Computed values

compound  symmetry  case  theory  remark  result
Cd7S4Se3  R3  As substituting for S (site 1 of 2), 1 in 8  r2SCAN  -  cell length a 10.43 Å; lattice parameter c 9.667 Å; mean dopant-site bond length (CN = 6) 2.780 Å; atomic volume change ΔΩ/Ω_0 0.891 %
TaCs3Po4  I-43m, No. 217  -  r2SCAN  -  cell length a 9.392 Å; density 5.676 g cm⁻³; nearest-neighbor distance averaged over all atoms 3.131 Å; mean nearest-neighbour (NN) distance of tantalum for a coordination number of 4 2.710 Å
Heusler InCu2Mn  -  Mg replacing Mn, sublattice concentration 1/8  r2SCAN  -  cell length a 6.191 Å; mean dopant-site bond length (CN = 8) 2.726 Å; atomic volume change ΔΩ/Ω_0 1.130 %
gamma-WO3  -  Se replacing W (site 2 of 2), sublattice concentration 1/8  r2SCAN  -  cell length a 7.251 Å; cell parameter along the b axis 7.317 Å; lattice parameter c 10.42 Å; mean dopant-site bond length (CN = 6) 1.888 Å; atomic volume change ΔΩ/Ω_0 -5.353 %
intermetallic Nb2CrFe3  P63/mmc, No. 194  Sc replacing Nb, sublattice concentration 1/12  r2SCAN  doubtful  cell length a 4.896 Å; lattice parameter c 7.999 Å; mean dopant-site bond length (CN = 16) 2.915 Å; atomic volume change ΔΩ/Ω_0 0.513 %
intermetallic La3YNi8  Cm, No. 8  -  r2SCAN  -  cell length a 8.895 Å; cell parameter along the b axis 5.136 Å; lattice parameter c 8.901 Å
MnRuCoSi  F-43m  -  r2SCAN  -  cell length a 5.762 Å
intermetallic Ni2Cu3Al3  P-62m, No. 189  Zn replacing Al, sublattice concentration 1/9  r2SCAN  -  cell length a 6.508 Å; lattice parameter c 2.680 Å; mean dopant-site bond length (CN = 12) 2.586 Å; atomic volume change ΔΩ/Ω_0 -0.202 %